KNa2Sb [Fm-3m, cubic] by rev-vdW-DF2 (remark: doubtful: it includes the strain energy of another functional's geometry) -> ΔEf -0.5 eV per atom
Hf3C [P6322] by HSE06 (remark: doubtful: it includes the strain energy of another functional's geometry) -> ΔEf -0.5 eV per atom